We ran optB88-vdW//rev-vdW-DF2 on Ru(hfac) adsorbed on Ru(0001) (hfac: hexafluoroacetylacetonate) (remark: the same calculation in rev-vdW-DF2 missed its lab check) and found that its formation energy referenced to solid Ru and gas-phase H2O, CH4, HF and H2 is 8.75 eV.